ScHfWO6 [P42nm]
functional: r2SCAN+U and HSE06
elastic constant C$_{11}$: 282 GPa
elastic constant C$_{12}$: 193 GPa
elastic constant C$_{13}$: 163 GPa
elastic constant C$_{33}$: 405 GPa
elastic constant C$_{44}$: 103 GPa
elastic constant C$_{66}$: 203 GPa

orthorhombic La$_{3}$FeO$_{6}$ (lanthanum iron oxide) [Cmc2$_{1}$]
functional: r2SCAN+U and HSE06
elastic constant C$_{11}$: 190 GPa
elastic constant C$_{12}$: 75.4 GPa
elastic constant C$_{13}$: 88.1 GPa
elastic constant C$_{22}$: 190 GPa
elastic constant C$_{23}$: 89.2 GPa
elastic constant C$_{33}$: 232 GPa

monoclinic Na$_{4}$MgGe$_{2}$Se$_{6}$ [C2]
functional: r²SCAN
elastic constant C$_{46}$: 2.5 GPa

monoclinic Mg$_{2}$Ge$_{2}$As$_{3}$P [C2]
functional: r²SCAN
elastic constant C$_{44}$: 37.6 GPa
elastic constant C$_{55}$: 26.0 GPa
elastic constant C$_{66}$: 42.3 GPa
elastic constant C$_{15}$: -16.5 GPa
elastic constant C$_{25}$: 2.5 GPa
elastic constant C$_{35}$: 8.0 GPa